First-principles data

When orthorhombic CaSO4(100)/rhombohedral Sb2Te2Se(0001) is calculated with r²SCAN+rVV10 with HSE06 band edges, the valence band offset Ev(CaSO4) − Ev(Sb2Te2Se) is -4.05 eV and the conduction band offset Ec(CaSO4) − Ec(Sb2Te2Se) is 3.97 eV. When cubic Si(100)/cubic MgSe(100) is calculated with r²SCAN+rVV10 with HSE06 band edges, the valence band offset Ev(Si) − Ev(MgSe) is 1.18 eV and the conduction band offset Ec(Si) − Ec(MgSe) is -0.245 eV. We ran r²SCAN+rVV10 on the monoclinic Pd5B2(201)/rhombohedral B(10-11) interface and found that its shortest nearest-neighbour distance across the interface is 1.75 Å. When cubic NaCl(110)/cubic Y2O3(110) is calculated with r²SCAN+rVV10 with HSE06 band edges, the valence band offset Ev(NaCl) − Ev(Y2O3) is -0.0499 eV and the conduction band offset Ec(NaCl) − Ec(Y2O3) is 0.957 eV. When ML SnSe on a TiSe2 electrode is calculated with r²SCAN+rVV10, the unrelaxed interfacial cleavage energy is 0.393 J m⁻², the interlayer distance is 3.10 Å, the contact work function is 5.52 eV and the vacuum level shift on adding the 2D layer is -0.665 eV. When β-Si3N4 (space group P63/m) is calculated with r²SCAN+rVV10, the computed band-gap energy is 4.95 eV. Measurements on Si3N4 (amorphous) find a band gap of 5.0 eV (stoichiometric). When GaNNb2 (space group No. 194) is calculated with r2SCAN meta-GGA, the volume per atom is 13.8 A^3/atom. When WC-type tantalum nitride is calculated with r2SCAN meta-GGA, the formation energy per atom is -1.34 eV/atom. Experimentally, TaN (hexagonal) has a formation enthalpy of -251 kJ/mol (298 K). When the cubic Au(110)/cubic GaAs(110) interface is calculated with r²SCAN+rVV10, the shortest nearest-neighbour distance across the interface is 2.49 Å and the interfacial dipole is 0.419 eV. When tetragonal CuBS2(101)/monoclinic MgWO4(110) is calculated with r²SCAN+rVV10 with HSE06 band edges, the valence band offset Ev(CuBS2) − Ev(MgWO4) is 3.75 eV and the conduction band offset Ec(CuBS2) − Ec(MgWO4) is 1.67 eV. When rock-salt indium arsenide (space group No. 225) is calculated with r2SCAN meta-GGA, the modulus of rigidity is 33 GPa and the modulus of elasticity in tension is 86 GPa. Measurements on InAs (F-43m) find a shear modulus of 28 GPa and a Young's modulus of 74 GPa. We ran r2SCAN meta-GGA on C2HfTa (space group No. 194) and found that its volume per atom is 11.7 A^3/atom. We ran r²SCAN+rVV10 on the trigonal HfS2(0001)/cubic HfO2(111) interface, coincidence cell 2 and found that its ideal work of separation (W_sep) is 0.313 J m⁻², its shortest nearest-neighbour distance across the interface is 2.94 Å and its interfacial dipole is -0.0163 eV. We ran r²SCAN+rVV10 with HSE06 band edges on C2/m Lu2Si2O7(010) on I-42d CuAlS2(101) and found that its valence band offset Ev(Lu2Si2O7) − Ev(CuAlS2) is -1.84 eV and its conduction band offset Ec(Lu2Si2O7) − Ec(CuAlS2) is 1.75 eV. When orthorhombic Cu3AsS4(010)/trigonal Ge2Sb2Te5(0001) is calculated with r²SCAN+rVV10 with HSE06 band edges, the valence band offset Ev(Cu3AsS4) − Ev(Ge2Sb2Te5) is -0.683 eV and the conduction band offset Ec(Cu3AsS4) − Ec(Ge2Sb2Te5) is -0.0467 eV. When the hexagonal MoTe2(0001)/hexagonal BaAl2O4(0001) interface is calculated with r²SCAN+rVV10, the ideal work of separation (W_sep) is 0.413 J m⁻², the shortest nearest-neighbour distance across the interface is 3.11 Å and the interfacial dipole is -0.273 eV.